DFT results

Task: estimate the HSE12s result for Nb2W5 (space group R-3m).
Answer: calculated band gap 0.00 eV

Task: estimate the r²SCAN+SOC result for TaNbPd (space group P4/nmm).
Answer: atomic volume 16.9 Å³/atom